Calculated properties

| Compound | Space group | System | Method | Remark | Result |
|---|---|---|---|---|---|
| bare TiN(100) versus amorphous Si3N4 with 4.3 NH2 and 4.3 NH per nm² | - | initial uptake of (1-ethyl-1,4-cyclohexadiene)(ethylbenzene)ruthenium after the inhibitor 3-hexyne (100 Pa; a full layer wherever it stays), precursor at 10 Pa | transition-state theory on optB88-vdW//r2SCAN+rVV10 (no better than guessing on published processes) | r2SCAN+rVV10 missed its lab check on sticking probabilities; first steps on ideal surfaces, not a film's selectivity; one patch of a glass that a learned potential made; the limits are for a further step that takes 1 s or no time; the slab has a lower form; this approach missed its lab check on selectivity; uptake on Si3N4 is rough; uptake on TiN(100) may be too low | lower bound on log10 of the TiN(100):Si3N4 uptake-rate ratio at 150 °C -32.4; lower bound on log10 of the TiN(100):Si3N4 uptake-rate ratio at 250 °C -25.9; lower bound on log10 of the TiN(100):Si3N4 uptake-rate ratio at 350 °C -21.5; upper limit of lg(R_TiN(100)/R_Si3N4) at T = 150 °C -25.8; upper limit of lg(R_TiN(100)/R_Si3N4) at T = 250 °C -22.1; upper limit of lg(R_TiN(100)/R_Si3N4) at T = 350 °C -19.4 |
| Rh(C2H5)(CO)2(ads) → Rh(C2H4)(CO)2(ads) + H(ads) on RhAl(110) with mixed Al/Rh termination | - | - | RPBE//rev-vdW-DF2 | the barrier may be too low, as DFT didn't follow the whole path | E_TS − E_IS, with the adsorbed reactant as initial state 0.47 eV |
| a single Gd adatom on Ag(111) | - | - | r2SCAN+rVV10 | this method missed its lab check on barriers | hopping diffusion barrier E_hop along the lowest-barrier direction 0.034 eV |
| bare molybdenum(110) | - | reaction Zr(NMe2)4 → C8H23N4Zr* + H* (by C-H scission; Zr(NMe2)4 = tetrakis(dimethylamido)zirconium), 1.12 nm² of surface per supercell | r2SCAN+rVV10 | not checked against measurements | ΔE_rxn (separated reactants → adsorbed products, surface annealed) -4.77 eV |
| InGaZnO4 quenched into the amorphous state at 3 K ps⁻¹ | - | O atom (neighbours Ga at 1.84 Å (which has 4 O), Ga at 1.86 Å (4 O), In at 2.18 Å (5 O)), pristine, quenched model 3, 1 eV broadening, energies calibrated against the measured ZnO peak | LAK with a full core hole on r2SCAN geometries | such values missed their lab check; a learned potential made the glass | rising-edge energy at 0.25 Mb in the O K-edge absorption spectrum 532.60 eV; center of gravity of the O K-edge absorption from 528 to 548 eV 538.54 eV; oxygen K-edge absorption peak energy (1st of 2 peaks) 534.8 eV; O K-edge XAS peak position (peak 2 of 2) 546.1 eV |
| V_O in a-In2O3 | - | 180-atom model no. 2 | r²SCAN | a learned potential made the glass; not checked against measurements; corrected for the glass's own relaxation | long-range migration barrier from the lowest-energy site, charge state +2 1.10 eV |
| Ni adatom defect in free-standing monolayer GaS | - | - | dielectric-dependent range-separated hybrid r2SCAN | such values missed their lab check | trap level E_t − E_v (0/+) 1.64 eV; trap depth E_c − E_t (0/+) 2.65 eV; position of the +1/0 defect transition level relative to E_vac -5.69 eV |
| TiSi2 | Fddd | C54 structure, axes b < a < c, in compression along [010], other stresses relaxed | r²SCAN | not checked against measurements; approximate; only a few wavevectors were tested | ideal strength (true stress, limited by phonon instability) 53.3 GPa; compressive ε_eng at instability onset 13.2 % |
| wurtzite Al0.75Sc0.25N with Zn on 18.8% of the cation sites and compensating vacancies on 6.25% of the N sites | - | stress-free, one quasi-random Al27Sc12Zn9N45 cell, uniform polarization reversal through the layered hexagonal structure | GGA-PBEsol | not checked against measurements | activation barrier for ferroelectric switching 45.7 meV per formula unit; reaction energy of polarization switching, E_final − E_initial, without dopant rearrangement -5.6 meV per formula unit |
| amorphous Al2O3 with 7.2 OH groups/nm² | - | Cl atom (no bond to the surface; accepting 4 H bonds from O) of reacted SiMe2Cl2 (split into C2H6ClSi (on O) and Cl (with no bond to the surface)), at a coverage of 0.90/nm² | r2SCAN+rVV10 | one small patch, and a learned potential made the glass; the surface is metastable, as it has a lower form; other products may be lower | shortest accepted hydrogen-bond distance r(H···A) with O as donor 1.97 Å; height above the topmost non-hydrogen atom of the adsorbate-free surface -0.3 Å |
| α-cristobalite SiO2(101) with 4.9 Q³ silanols/nm² | - | Al atom (bonded to 3 Br, and to O of the surface) of intact adsorbed AlBr3, at a coverage of 0.61/nm² | r2SCAN on r2SCAN+rVV10 geometries | - | ground-state q_Bader(Al) 2.34 e; Bader charge on Al in the core-hole state, including the charge of the hole 2.35 e; extra electrons in the adsorbate's Bader volumes with the core hole relative to the ground state (overestimate of charge transfer) 0.13 |
| the reaction Ti(N(CH3)2)3* → Ti(N(CH3)2)2* + N(CH3)2* on Si-terminated TiSi(210) (axes b < c < a) | - | - | RPBE//rev-vdW-DF2 | this method puts whole depositions too far uphill | energy change of the surface reaction, each species adsorbed on its own 0.48 eV |
| 4H-SiC | P6_3mc | pair made of As incorporated on the Si sublattice and a C interstitial, 4H polytype, charge 0, spin 1/2, on the hexagonal site of Si, about Cs symmetry, nucleus: As with 4 C at 1.77 to 1.93 Å, part of the defect, 1.77 Å from the atom with the most spin | DD-PBE0 on HSE06 geometries | the isotropic part lacks core polarization | A_iso(⁷⁵As) -56.4 MHz; axial component T of the As-75 hyperfine tensor (A∥ = a_iso + 2T) -4.69 MHz |
| amorphous In-Ga-Zn-O (In:Ga:Zn = 1:1:2) | - | Ga atom (bonded to 4 O; 3.29 Å from the defect) at an O vacancy holding one H (charge -1; as H on metal; the missing O was bonded to 1 Ga and 2 Zn; nearest metals Zn at 1.6 Å, Zn at 1.9 Å, Ga at 2.0 Å, Zn at 2.9 Å and Ga at 3.3 Å) | HSE06 on r2SCAN geometries | such values missed their lab check; a learned potential made the glass; it may ionize in a larger cell; metals trap two of the electrons, and in HSE06 such forms are almost never as stable as charge +1 | ⁷¹Ga quadrupolar coupling constant C_Q 13.4 MHz |
| gas-phase reaction HN(CH3)2 + Si(OH)3(Si(OH)3) → SiH(OH)3 + Si(OH)3(N(CH3)2) | - | second reactant: a molecular model of an oxygen vacancy, which is an Si-Si bond; surface modeled: silica | PW6B95-D3(BJ)//ωB97X-D3(BJ) | not checked against measurements | ΔH_TS (298 K, singlet, step 1 of 2, vs. separated reactants) 54.5 kJ/mol |
| Rh(cyclo[C(CH2)CHCHCHCH]) adsorbed on Rh(111) | - | - | rev-vdW-DF2 | - | Bader net charge Q_ads -0.14 e; work function change upon adsorption at one adsorbate per 1.01 nm² -1.14 eV; wavenumber of the stiffest harmonic adsorbate mode 3089 cm^-1 |